We ran r2SCAN+rVV10 on the reaction SnCl4(g) + H* → SnCl3* + HCl(g) (exchange with a surface group; the two bonds swap partners) at a surface Si atom on hydrogen-passivated silicon (111) surface (simulation cell of area 1.15 nm²) and found that its zero-point correction to the adsorption energy before reaction is 0.00 eV.